Calculations on HfZrO4 [Pmma] (2 + 2 superlattice) with PBEsol yield a mean bond length at the Hf site for 6-fold coordination of 2.073 Å. Calculations on HfZrTi2N4 [Cm] (1 + 1 superlattice) with r2SCAN yield a mean bond length at the Hf site for 6-fold coordination of 2.203 Å and a mean bond length at the Zr site for 6-fold coordination of 2.246 Å.